First-principles data

Task: estimate the DFT-PBEsol result for Cu2InNi2Sb (space group P-6m2, No. 187).
Answer: DOS within ~0.2 eV of EF 0.250 states/eV per atom

Q: What does DFT-r2SCAN give for Co4Fe3Pd (space group Pm, No. 6)?
A: The net spin moment is 1.99 μ_B/atom.